Calculated properties

Formula, Space group, Case, Functional, Remark, Result, measured
CsF6Fe, "R-3, rhombohedral", -, r²SCAN+U, -, formation energy per atom -2.27 eV/atom, -
W2Be2C3, P63/mmc, temperature: 300, Boltzmann equation in the hybrid HSE06, -, "mean frequency-normalised phonon linewidth at 300 K from HSE06 Boltzmann transport 0.23 %; κC/(κP + κC) at 300 K (phonon BTE, HSE06) 0.09 %", -
Co2PtRb2Te6, "P-31m, trigonal", -, r2SCAN, -, K0 38 GPa, -
wurtzite beryllium oxide, -, -, r²SCAN+rVV10, -, K0 228 GPa, "bulk modulus = 224.4 GPa (ground-state structure, not zinc-blende)"
AgBa4HgSbSn, "R3m, rhombohedral", -, a fit to the RPA's screening (on r²SCAN's bands), -, inverse screening length μ 1.14 Å⁻¹, -
Be3Ni2Zr (11-21), "P6/mmm, hexagonal", -, r²SCAN+rVV10, -, surface energy σ 2.70 J/m², -
C2Mo3, "Pmn21, orthorhombic", -, r2SCAN, -, net spin moment 0.00 μB/atom, -
CaZn2Al2Ge2, P-3m1, -, r2SCAN, -, minimum eigenvalue of the electron-phonon resistivity tensor ρe-ph at 300 K 24.96 micro-ohm cm, -
Ca2FeOsO6, Pca21, -, r²SCAN+U, -, maximum local magnetic moment 3.87 Bohr magnetons; magnetization 0.00 T; energy by which FM order is favored over the best competing order -202 meV per magnetic atom, -
CaIrRu (101), "Imma, orthorhombic", -, r2SCAN, -, surface energy σ 1.59 J/m², -
TiNbVO6, C2/m, -, HSE06, -, calculated bandgap energy 2.60 eV, -
Mo7O30Sm7, "P-1, triclinic", -, r²SCAN+U, 4f levels left out, calculated bandgap energy 1.39 eV, -
scandium monocarbide, "P-62m, hexagonal", -, r2SCAN, -, logarithmic moment ω_log of the Eliashberg spectral function at the r2SCAN level 38.5 meV; intrinsic London penetration depth calculated with r²SCAN 117 nm; r2SCAN superconducting coherence length in the clean limit 1020 nm; twice the first moment of the Eliashberg function α²F(ω) in r2SCAN 702 meV², -
Cd4ZnS5, I-4, -, r²SCAN+rVV10, -, K0 66 GPa, -
AlBa3LaO8Si, "Pc, monoclinic", temperature: 300, r2SCAN, -, lattice thermal conductivity κL in the c direction at 300 K from the phonon BTE with the r2SCAN functional 0.91 W/m·K, -
GaAsHI, P3m1, -, "r²SCAN with independent particles and HSE06's gap, at long wavelengths", -, long-wavelength birefringence in the independent-particle approximation 0.134; index of refraction n(λ → ∞) at the independent-particle level 2.52, -